Computed values

formula & symmetry & system & method & remark & result \\
\hline
ZnWO4 & P2/c & (001) surface, 10.0 Å film & MACE-MPA-0 (machine-learned potential) & - & surface energy 0.9 J/m² \\
GaTi$_2$C MAX phase & P6$_3$/mmc & neutral Ga vacancy (VGa), 32 atoms per supercell, pure elements as reference & PET-OMAD-S (machine-learned potential) & - & formation enthalpy 2.6 eV \\
HfPdSi & Pnma & (010) surface, 7.7 Å film & AM05 & doubtful: it includes the strain energy of another functional's geometry & surface energy 2.6 J/m² \\
In2PAs & P3m1 & (11-20) surface, 4.2 Å film & PBEsol & - & mean distance to the closest neighbouring atom 2.512 Å; height difference between the highest and lowest nuclei in the film 2.783 Å; smallest interatomic separation 2.482 Å \\
KO$_4$Cl & - & (001)-cut slab, ≈7-Å-thick layer & HSE06@PBE & - & calculated direct gap E$_g$,dir 7.421 eV \\
orthorhombic niobium vanadium nitride (Nb$_3$V$_2$N$_5$) & Amm2 & - & PBEsol & - & electronic density of states near the Fermi level (within about 0.2 eV) 0.148 states/eV per atom \\
rock-salt KCl & Fm-3m & Rb substituting for K, 1 in 16 & MACE-MPA-0 (machine-learned potential) & - & ΔE$_{sub}$ 0.1 eV \\
hexagonal MoSeTe & P$\bar{6}$m2 & neutral Mo self-interstitial (Mo$_{\mathrm{i}}$), periodic cell with 24 atoms & rev-vdW-DF2 & - & max. displacement of host atoms 1.109 Å \\
CoNiAl2 & P4/mmm & (110) surface, 8.2 Å film & PBEsol & - & work function 4.9 eV \\
rhombohedral SnPbSe$_2$Te & R3m & Te-site I (ITe), substituted fraction x = 1/7 & PBE+rVV10L & doubtful: it includes the strain energy of another functional's geometry & ΔE$_{sub}$ -0.9 eV \\
tetragonal lanthanum rhodium germanide (LaRhGe$_3$) & I4mm & (100) facet, thickness t = 8.8 Å & PBEsol & - & surface energy 1.1 J/m² \\
Si2CGe & P3m1 & neutral C interstitial, 32-atom cell & PBEsol & - & electronic density of states near the Fermi level (within about 0.4 eV) 0.210 states/eV per atom \\